DFT results

pristine surface of amorphous InGaZnO4, surface Zn atom (bonded to 3 O, and to O of the adsorbate; 1.8 Å below the adsorbate-free surface's top heavy atom) beside intact adsorbed Mo(CO)6, coverage 0.86 per nm² | HSE06 ΔSCF on r2SCAN+rVV10 geometries (remark: its lab check passed, but had no case like this; one small patch, and a learned potential made the glass) | core-level Zn 2p3/2 binding-energy shift (relative to the substrate's own line): 0.64 eV
bare wurtzite ZnO(10-10) surface, surface Zn atom (bonded to 3 O, and to N of the adsorbate; 0.1 Å above the adsorbate-free surface's top heavy atom) beside the adsorbed product of the step SiMe3(NMe2) → SiMe3* + NMe2*, coverage 0.75 per nm² | r2SCAN ΔSCF on r2SCAN+rVV10 geometries (remark: its lab check passed, but had no case like this; the product may have lower forms) | core-level Zn 2p3/2 binding-energy shift (relative to the substrate's own line): -0.09 eV | initial-state part of the Zn 2p3/2 shift (relative to the substrate's own line): -0.06 eV | final-state (screening) part of the Zn 2p3/2 shift (relative to the substrate's own line): -0.03 eV